{"compound": "near-interface O vacancy with 2 N substituting for 2 adjacent O in model 2 of a-SiO2 on a-InGaZnO4", "system": "1.2 Å into the amorphous InGaZnO4 from interface 1", "method": "HISS", "remark": "one site in one model; a metastable level in HSE06; the glass itself may hold the carrier; includes a wider rearrangement of the stack; the same calculation in HSE06 missed its lab check", "transition level above valence band of amorphous InGaZnO4 (+2/+1) [eV]": 0.72}
{"compound": "N on O's site near the interface of amorphous Al2O3 on amorphous InGaZnO4", "system": "0.2 Å into the amorphous InGaZnO4 from interface 1", "method": "TASK", "remark": "one site in one model; a metastable level in HSE06; the glass itself may hold the carrier; includes a wider rearrangement of the stack; the same calculation in HSE06 missed its lab check", "transition level above valence band of amorphous InGaZnO4 (+4/+3) [eV]": 0.95}